Computed values

| Compound | Case | Theory | Remark | Isotropic ⁶⁷Zn hyperfine coupling a [MHz] | Axial ⁶⁷Zn hyperfine coupling b (A∥ = a + 2b) [MHz] |
|---|---|---|---|---|---|
| ZnO | sodium on the zinc site complexed with sodium on the zinc site, charge -1, spin 1/2, about Cs symmetry, nucleus: Zn with 4 O at 1.92 to 1.99 Å, 3.08 Å from the atom with the most spin | HSE06 | the isotropic part lacks core polarization | -2.84 | -0.13 |